Simulation summary

* Mo (Im-3m), C-H pair (interstitial C and interstitial H), 108-site supercell, 3.58 Å apart, sharing 1 host neighbour, C beside 6 Mo, H beside 4 Mo: r²SCAN relaxation volume change ΔV_rel on pairing -0.1 Å3, maximum host-atom displacement 0.38 Å, Bader charge on C -1.49 e, minimum C-Mo distance 1.96 Å, Bader charge on H -0.53 e, minimum H-Mo distance 1.83 Å